Compound, Symmetry, Case, Functional, Remark, Electron effective mass m* [m₀], measured
SrAl2HfO6, R32, -, PBE, -, 0.62, -
δ-lithium metaaluminate, -, -, LDA, -, 0.46, -
trigonal ordered Hf₀.₅Zr₀.₅S₂, #164, -1.6% uniaxial deformation along [11̄00], LDA, -, 0.49, -
orthorhombic PbSrGeO₄, #19, -, PBE, "doubtful: the k-points may have missed a band edge, or a crossing of bands", 0.88, -
orthorhombic Al₂GaAs₃, #44, "(001) in-plane biaxial strain of +3%, no out-of-plane cell relaxation", PBEsol, -, 0.06, -
rhombohedral HgK₄P₂, #166, -, PBEsol, -, 0.29, -
trigonal Ba₂NF, #164, "(0001) in-plane biaxial strain of +4.5%, no out-of-plane cell relaxation", PBE, -, 0.31, -
trigonal Al₂BiLaO₆, #164, using the LaYAl₂O₆ cell parameters, revTPSS, -, 0.44, -
monoclinic ordered Sn₀.₅Si₀.₅O₂, #5, pressurized to 4 GPa, LDA, -, 0.50, -
spinel germanium(IV) nitride, -, pressurized to 6 GPa, PBE, -, 0.38, -
cubic SnTiCa₂O₆, #225, using the Sr₂TiSnO₆ cell parameters, PBEsol, doubtful, 2.14, -
rhombohedral LuCsS₂, #166, -, revPBE+D3(BJ), -, 0.44, -
hexagonal diamond elemental silicon, -, "(0001) in-plane biaxial strain of +4.5%, no out-of-plane cell relaxation", optB86b-vdW, -, 0.15, unstrained Si (phase not stated): electron mass 0.19 m_e (light electrons (smaller of two masses))
rhombohedral MgGaScO₄, #160, -, WC, -, 0.41, -
Pb₄SSeTe₂, -, sheet, LDA, -, 3.16, -
In5P4Sb, I-4, -, RPBE, -, 0.05, -